DFT results

At the r2SCAN meta-GGA level, iridium monosilicide (IrSi) (Pnma) (MnP-type, b < a < c, uniaxial tension along [010], all other stress components relaxed) (remark: past the first instability in r2SCAN) shows a separation of the iridium–silicon neighbours most extended by the load at 30% applied tensile strain of 2.860 Å.